formula, symmetry, functional, formation energy [eV/atom]
BaZr4Tc3Bi, P4/nmm, r2SCAN meta-GGA, -0.54
hafnium pentatelluride (HfTe5), Cmcm, optB86b-vdW, -0.42
AlPaS4, I4_1/amd, r2SCAN meta-GGA, -1.50
RbAgZrTeS2, P2_1/m, r2SCAN meta-GGA, -1.29